Simulation summary

When a neutral oxygen monovacancy (V_O) (next to 2 Zr) in Ba₃Zr₂TiO₉ (space group P3̄m1) (30-atom supercell, elemental reference states) is calculated with r²SCAN+D3(BJ), the formation energy E_f is 6.87 eV.
We ran rVV10 on a sheet of MoSSe (space group Pnnm) (1 layer) and found that its hole effective mass (harmonic mean over directions) is 0.633 m₀.